SnGeS3Se (P1) by PET-MAD-S 1.6 (machine-learned potential) -> ΔE_mix vs. C2 Sn2S3Se and C2 Ge2S3Se -3.311 meV per atom